formula	space group	system	method	result
In2PAs	I-42d	+1.5% uniaxial strain along [001], other dimensions held	DFT-PBE	strain-induced change in total energy 1.308 meV/atom; uniaxial stress (+ tensile, − compressive) 1.152 GPa
tetragonal HfCoNiSi₂ (hafnium cobalt nickel silicide)	I4̄m2	biaxially strained by +1.2% in the (001) plane	PET-OMat-S (machine-learned potential)	strain-induced change in total energy 2.594 meV/atom; average in-plane stress (tensile positive) 2.451 GPa